Compound	Space group	System	Theory	Remark	Result
α-quartz silica	P3_221, trigonal	Na_Si	r2SCAN with HSE06 band edges	-	zero phonon line (electron capture at charge 0) 4.75 eV; relaxation energy (electron capture at charge 0) 1.50 eV; mean phonon energy (electron capture at charge 0) 79 meV; classical barrier to nonradiative capture (electron capture at charge 0) 1.75 eV; emission width at 300 K (electron capture at charge 0) 0.85 eV
antipolar orthorhombic Pbca ZrO2 with a boron cation fraction of 6.25% and a compensating oxygen-vacancy concentration of 1.56% of O sites	-	fully relaxed, single Zr30B2O63 SQS	r2SCAN+rVV10	-	effective coordination number of B 3.0; mean bond length of B 1.388 Å; effective coordination number of Zr 6.7; mean bond length of Zr 2.142 Å; effective coordination number of O 3.1; mean bond length of O 2.066 Å
amorphous In-Ga-O with In:Ga = 1:5	-	O atom (bonded to 2 In and 2 Ga; 2.84 Å from the defect) at interstitial H (charge +1; as a hydroxyl; nearest metals Ga at 2.3 Å, Ga at 2.4 Å, Ga at 2.5 Å, In at 3.1 Å and In at 3.2 Å)	r²SCAN	not checked against measurements; a learned potential made the glass; without the cell's charged background, about 0.2 eV higher per unit of positive charge; with the core hole its sign may differ	initial-state O 1s binding-energy shift (relative to its element's mean in the defect-free film) -0.01 eV; initial-state O 1s binding-energy shift (relative to the same atom without the defect) 0.15 eV
O-decorated Σ5 (210)[001] symmetric tilt GB in face-centred cubic Ir	-	interstitial, 1.21 solute atoms/nm²	r²SCAN	-	shortest O-Ir distance 2.02 Å; Bader charge of the O solute -0.92 e; expansion normal to the boundary, relative to the clean one 0.05 Å
gaseous SnH3(CF3)⁻	-	doublet, anion of: trihydrido(trifluoromethyl)tin	ωB97X-D3(BJ)	-	Hirshfeld charge on the Sn atom -0.04 e; least positive Hirshfeld charge on one H atom -0.19 e; most positive Hirshfeld charge on one H atom -0.15 e; Hirshfeld charge on the trifluoromethyl ligand -0.47 e; Hirshfeld spin population on the Sn atom 0.56; lowest Hirshfeld spin population on one H atom 0.00
polar orthorhombic Hf0.5Zr0.5O2 (space group Pca2_1) with 6.25% of the cations replaced by Nb and 3.12% of the anions replaced by N	-	zero stress, single Hf15Zr15Nb2O62N2 SQS, homogeneous polarization switching via the tetragonal phase	DFT-LDA	the same calculation in r2SCAN+rVV10 missed its lab check; real films switch at far lower fields	intrinsic coercive field from the path's steepest slope (forward) 12.8 MV/cm; intrinsic coercive field from the path's steepest slope (backward) 14.1 MV/cm
H-terminated Si(001)-(2×1) under +3.0% biaxial strain	-	reaction PH3(g) + H* → PH2* + H2(g) (exchange with a surface group; the two bonds swap partners) at a surface Si atom, 2.51 nm² surface cell	ωB97M-V//r2SCAN+rVV10 with a CCSD(T) cluster correction	not checked against measurements	activation barrier (from the adsorbed state) 2.60 eV; transition-state energy (relative to the separated reactants) 2.29 eV; reverse barrier (from the adsorbed products) 2.56 eV; overall barrier (largest rise from any state to a later one, desorption included) 2.60 eV
diamond-cubic germanium	Fd-3m, cubic	(V_Ge–O_i) defect complex, at the measured lattice, charge -1, spin 1/2, about Cs symmetry, nucleus: Ge with 4 Ge at 2.45 to 2.48 Å, 6.5 Å from the atom with the most spin	PBEsol on HSE06 geometries	probably depends on the cell's size; sensitive to the k-mesh; the isotropic part lacks core polarization	isotropic ⁷³Ge hyperfine coupling a -12.0 MHz; axial ⁷³Ge hyperfine coupling b (A∥ = a + 2b) -0.30 MHz
gaseous Ru(allyl)(cod)⁻	-	singlet, anion of: (allyl)(1,5-cyclooctadiene)ruthenium	ωB97X-D3(BJ)	-	shortest Ru-C distance (center to ligand) 2.070 Å; longest Ru-C distance (center to ligand) 2.159 Å; allyl-Ru-cod angle 149 degrees
interstitial H in amorphous In-Zn oxide (In:Zn = 1:2)	-	charge -1, as a hydroxyl whose O is bonded to Zn at 2.03 Å, In at 2.20 Å, with the next O 1.76 Å from H	r²SCAN	a learned potential made the glass; this method's wavenumbers just missed their lab check	harmonic O-H stretch wavenumber 3283 cm-1; O-H bond length 0.985 Å; Bader charge of H 0.59 e
Sb–La pair (neutral atoms, isolated)	-	zero of energy at infinitely separated atoms, lowest electronic state obtained	scalar-relativistic MP2	not checked against measurements	interaction energy (1.1 Å apart) 216.2 eV; interaction energy (1.2 Å apart) 148.4 eV; interaction energy (1.3 Å apart) 103.5 eV; interaction energy (1.4 Å apart) 72.45 eV; interaction energy (1.5 Å apart) 50.52 eV; interaction energy (1.6 Å apart) 34.84 eV
bare Mo(110) versus amorphous Si3N4 with 4.3 NH2 and 4.3 NH per nm²	-	initial uptake of MoCl5 after the inhibitor 2,2,6,6-tetramethyl-3,5-heptanedione (enol) (100 Pa; a full layer wherever it stays), precursor at 10 Pa	transition-state theory on r2SCAN+rVV10 (no better than guessing on published processes)	this method missed its lab check on sticking probabilities; first steps on ideal surfaces, not a film's selectivity; one patch of a glass that a learned potential made; the slab has a lower form; this approach missed its lab check on selectivity; uptake on Mo(110) may be too high; uptake on Si3N4 may be too high	log10 of the uptake rate on Mo(110) over that on Si3N4 (250 °C) 0.0; log10 of the uptake rate on Mo(110) over that on Si3N4 (400 °C) 0.1; log10 of the uptake rate on Mo(110) over that on Si3N4 (550 °C) 0.5